SnSi4C [Imm2, no. 44], (100) slab, 5.4 Å film by r2SCAN → calculated electronic band gap 0.00 eV
D03 Fe3Si, point defect Mo_Fe (next to 4 Fe and 4 Si), 4.17% Mo by PBEsol+DMFT → largest persistent d-electron local moment in the paramagnet 2.299 μ_B, max. instantaneous d moment 2.577 μ_B
Fe4Pt3Cu2 [C2/m] by PET-OMat-S (machine-learned potential) → arithmetic mean of the Voigt and Reuss shear moduli 65.09 GPa, E_VRH 171.2 GPa, highest zone-center phonon frequency of the computed cell 234.0 cm-1, VRH Poisson's ratio 0.315, polycrystalline longitudinal sound velocity 4.316 km s⁻¹, speed of sound (shear waves, polycrystal) 2.242 km s⁻¹
Mg3Ag4Al [I4/mmm, no. 139], point defect Cd_Mg (14-fold site), 1 in 15 by mBEEF → electronic DOS in a window of about ±0.4 eV centered on the Fermi energy 0.230 states/eV per atom
Sc4InGeC2 [P-6m2, no. 187], (11-20) slab, 8.2 Å film by PBEsol → γ_surf 1.55 J/m^2
YSc3Al4 [Im-3m, no. 229] by PBEsol → volume 19.8 Å³ per atom
Y3AsS2 [Immm, no. 71] by PBEsol → enthalpy of formation -1.99 eV per atom
PtGeS [Pca2_1, no. 29], (100) slab, 8.8 Å film by N12-SX → ionization energy 4.90 eV